DFT results

r2SCAN+rVV10//rev-vdW-DF2 predicts that SiH$_2$Cl$_2$ on Si-terminated CoSi$_2$(111) with 0.7 iPr-DAD nm⁻² preadsorbed (1.49 nm² cell, iPr-dad: 1,4-diisopropyl-1,4-diazabutadiene) (remark: the same calculation in rev-vdW-DF2 missed its lab check on clean surfaces) has an adsorption energy (negative if bound) of -0.44 eV.
r2SCAN+rVV10//rev-vdW-DF2 gives Ru(CH$_2$CHCHCH$_2$)(CO)$_3$ adsorbed on Ru(0001) already carrying 1.9 CH$_2$CHCHCH$_2$ adsorbates per square nanometre (A = 1.59 nm²) (remark: the same calculation in rev-vdW-DF2 missed its lab check on clean surfaces; a ligand is bound by another atom than usual) an adsorption energy (negative if bound) of -4.59 eV and a change in adsorption energy from the clean surface (positive if weaker) of 0.29 eV.
rev-vdW-DF2 predicts that CoCl$_2$ on Al/Co-terminated CoAl(110) with 17.6 preadsorbed Co atoms per nm² (A = 0.91 nm²) (remark: this method missed its lab check on clean surfaces; it may split as it lands) has an adsorption energy (negative if bound) of -3.93 eV.
rev-vdW-DF2 predicts that AlH(CH3)2 adsorbed on Al-terminated Al3Ta(110) precovered with 5.7 I per nm² (1.4 nm² cell) (remark: this method missed its lab check on clean surfaces; an adsorbed state may be short-lived) has an adsorption energy (negative if bound) of -1.43 eV.
HSE06-D3//r2SCAN+rVV10 gives W(CO)$_6$ on amorphous Al$_2$O$_3$ bearing 7.2 nm⁻² F (undissociated, 0.90 molecules/nm²) (remark: not checked against measurements; one small patch, and a learned potential made the glass; the surface is metastable, as it has a lower form) an adsorption energy (negative if bound) of -1.00 eV.
ωB97M-V//r2SCAN+rVV10 gives HBr on fluorinated hex-La$_2$O$_3$(0001), 15.0 F per nm² (undissociated, 0.83 molecules/nm²) (remark: not checked against measurements; one of several forms of this termination; the surface is metastable, as it has a lower form; at best metastable, as a reacted form is lower in r2SCAN+rVV10) an adsorption energy (negative if bound) of -0.37 eV.
RPBE//rev-vdW-DF2 gives NO adsorbed on Ir(111) precovered with 1.9 (EtCp) per nm² (1.61 nm² cell) (remark: the same calculation in rev-vdW-DF2 missed its lab check on clean surfaces; the layer rearranges into a lower form than its reference) an adsorption energy (negative if bound) of -1.51 eV.
r2SCAN+rVV10//rev-vdW-DF2 gives I/MoSi$_2$(112) (tetragonal, Si termination, Cl precoverage 8.1 nm⁻²) (A = 1.24 nm²) (remark: the same calculation in rev-vdW-DF2 missed its lab check on clean surfaces; the surface itself rearranges; the layer rearranges into a higher form than its reference, and a lower one may exist; the layer has a lower arrangement that the search missed; may include a further rebuilding of the surface) an adsorption energy (negative if bound) of -1.50 eV and a change in adsorption energy from the clean surface (positive if weaker) of 1.29 eV.
r2SCAN+rVV10 gives NO/monolayer WS$_2$, freestanding (undissociated, 0.72 molecules/nm²) (remark: not checked against measurements) an adsorption energy (negative if bound) of -0.13 eV.
rev-vdW-DF2//r2SCAN+rVV10 predicts that acetic acid adsorbed on AlN(10-10), with one OH on each top Al and one H on each top N (undissociated, 1.08 molecules/nm²) (remark: not checked against measurements; the surface is metastable, as it has a lower form) has an adsorption energy (negative if bound) of -0.78 eV.
RPBE//rev-vdW-DF2 gives SiCl4 adsorbed on Si-terminated IrSi(011) (axes b < a < c) precovered with 3.8 PF3 per nm² (A = 1.57 nm²) (remark: the same calculation in rev-vdW-DF2 missed its lab check on clean surfaces) an adsorption energy (negative if bound) of 0.34 eV and a change in adsorption energy from the clean surface (positive if weaker) of 0.06 eV.
rev-vdW-DF2 predicts that (CH3)2NNH2 on Mo(110) in the presence of preadsorbed EtCp (2.3 ligands/nm²) (1.75 nm² cell) (remark: this method missed its lab check on clean surfaces) has an adsorption energy (negative if bound) of -0.87 eV.
RPBE-D3//r2SCAN+rVV10 gives CH4 adsorbed on α-cristobalite SiO2(101) with 4.9 OCH3 per nm² (coverage 0.61 per nm², intact) (remark: not checked against measurements) an adsorption energy (negative if bound) of -0.16 eV.
r2SCAN+rVV10//rev-vdW-DF2 gives Cl/WSi$_2$(112) (tetragonal, Si termination, N precoverage 7.2 nm⁻²) (A = 1.24 nm²) (remark: the same calculation in rev-vdW-DF2 missed its lab check on clean surfaces; the surface itself rearranges) an adsorption energy (negative if bound) of -3.95 eV and a change in adsorption energy from the clean surface (positive if weaker) of -0.02 eV.